{"formula": "amorphous SiO2 with 4.1 OH per nm²", "case": "reaction O-[C3H9Si]* + HfCp2Me2 → O-Hf(C5H5)2Me* + [C3H9Si]Me (HfCp2Me2 = bis(cyclopentadienyl)dimethylhafnium) at a full inhibitor layer of (dimethylamino)trimethylsilane (bound by SiMe3(NMe2) + H* → SiC3H9* + C2H7N; 2.8 per nm²), 1.45 nm² cell", "xc": "rev-vdW-DF2//r2SCAN+rVV10", "remark": "not checked against measurements; a higher saddle may lie on the way; from a constrained structure, not a true saddle; one patch of a glass that a learned potential made; the slab has a lower form", "TS energy relative to separated reactants [eV]": 2.50, "activation energy from the adsorbed state [eV]": 3.00}
{"formula": "bare Ru(0001)", "case": "reaction [C2H5O]* + HfI4 → I* + [C2H5O]HfI3 at a full inhibitor layer of ethanol (bound by EtOH → C2H5O* + ½ H2; 5.7 per nm²), less one molecule per cell,, 1.57 nm² cell", "xc": "r2SCAN+rVV10", "remark": "not checked against measurements; a lower path may exist; from a constrained structure, not a true saddle; the top may be a constrained point on the way into the layer", "TS energy relative to separated reactants [eV]": -0.17}
{"formula": "clean (111) surface of copper", "case": "reaction RuO4 → RuO3* + O* at a full inhibitor layer of butanoic acid (bound by nPrCOOH → C4H7O2* + ½ H2; 6.1 per nm²), less one molecule per cell,, 1.48 nm² supercell", "xc": "rev-vdW-DF2//r2SCAN+rVV10", "remark": "not checked against measurements; the inhibitors move aside, over an unknown barrier; the top may be a constrained point on the way into the layer", "TS energy relative to separated reactants [eV]": -0.35, "change in transition-state energy on inhibition, inhibited minus uninhibited, most favourable site on each surface [eV]": 1.45}
{"formula": "clean (110) surface of tungsten", "case": "reaction Mo(NtBu)2(NMe2)2 → Mo(NtBu)2(NMe2)* + NMe2* (Mo(NtBu)2(NMe2)2 = bis(tert-butylimido)bis(dimethylamido)molybdenum) at a full inhibitor layer of butylphosphonic acid (bound by BuPO3H2 → PC4H10O3* + ½ H2; 5.4 per nm²), less one molecule per cell,, 1.48 nm² supercell", "xc": "rev-vdW-DF2//r2SCAN+rVV10", "remark": "not checked against measurements; from a constrained structure, not a true saddle; its electronic state is in doubt; the inhibitors move aside, over an unknown barrier; the reference layer relaxed to a lower form", "TS energy relative to separated reactants [eV]": 9.25, "activation energy from the adsorbed state [eV]": 9.85, "change in transition-state energy on inhibition, inhibited minus uninhibited, most favourable site on each surface [eV]": 14.00}
{"formula": "amorphous Si3N4 film surface with NH2 and NH site densities of 4.3 and 4.3 nm⁻², respectively", "case": "reaction N-H* + Ru(acac)3 → N-Ru(acac)2* + Hacac (Ru(acac)3 = tris(acetylacetonato)ruthenium) at a full inhibitor layer of acetic acid (bound by AcOH + NH2* → C2H3O2* + NH3; 4.3 per nm²), 1.16 nm² supercell", "xc": "r2SCAN+rVV10", "remark": "not checked against measurements; from a constrained structure, not a true saddle; its edge-sharing tetrahedra may be unusually reactive; one patch of a glass that a learned potential made; the slab has a lower form", "TS energy relative to separated reactants [eV]": 2.83, "change in transition-state energy on inhibition, inhibited minus uninhibited, most favourable site on each surface [eV]": 2.38}
{"formula": "bare TiN(100) slab", "case": "reaction [C6H6N]* + Ru(EtCp)2 → EtCp* + [C6H6N]Ru(EtCp)* (Ru(EtCp)2 = bis(ethylcyclopentadienyl)ruthenium) at a full inhibitor layer of aniline (bound by aniline → C6H6N* + ½ H2; 4.5 per nm²), less one molecule per cell,, 1.78 nm² supercell", "xc": "optB88-vdW//r2SCAN+rVV10", "remark": "not checked against measurements; a lower path may exist; from a constrained structure, not a true saddle", "TS energy relative to separated reactants [eV]": 3.99}
{"formula": "amorphous HfO2 with 6.7×10¹⁴ OH/cm²", "case": "reaction HfCl4 → HfCl3* + Cl* at a full inhibitor layer of butylamine (bound by BuNH2 + OH* → C4H10N* + H2O; 4.2 per nm²), 1.19 nm² supercell", "xc": "optB88-vdW//r2SCAN+rVV10", "remark": "not checked against measurements; from a constrained structure, not a true saddle; one patch of a glass that a learned potential made; other bonds change too", "TS energy relative to separated reactants [eV]": -1.65, "change in transition-state energy on inhibition, inhibited minus uninhibited, most favourable site on each surface [eV]": 0.35}
{"formula": "amorphous Al2O3 with 7.2×10¹⁴ OH/cm²", "case": "reaction [C4H10O3Si]H* + MoO2Cl2 → [C4H10O3Si]MoO2Cl* + HCl at a full inhibitor layer of butyltrihydroxysilane (bound by Si(nBu)(OH)3 + OH* → SiC4H11O3* + H2O; 3.6 per nm²), 1.11 nm² supercell", "xc": "ωB97M-V//r2SCAN+rVV10", "remark": "not checked against measurements; an unconfirmed saddle; one patch of a glass that a learned potential made; the slab has a lower form", "TS energy relative to separated reactants [eV]": -0.01, "activation energy from the adsorbed state [eV]": 0.93}
{"formula": "clean (110) surface of molybdenum", "case": "reaction Hf(NMe2)4 → Hf(NMe2)3* + NMe2* (Hf(NMe2)4 = tetrakis(dimethylamido)hafnium) at a full inhibitor layer of butanal (bound by butanal → C4H7O* + ½ H2; 5.9 per nm²), less one molecule per cell,, 1.54 nm² supercell", "xc": "rev-vdW-DF2//r2SCAN+rVV10", "remark": "not checked against measurements; from a constrained structure, not a true saddle", "TS energy relative to separated reactants [eV]": 4.54, "activation energy from the adsorbed state [eV]": 5.17, "change in transition-state energy on inhibition, inhibited minus uninhibited, most favourable site on each surface [eV]": 7.28}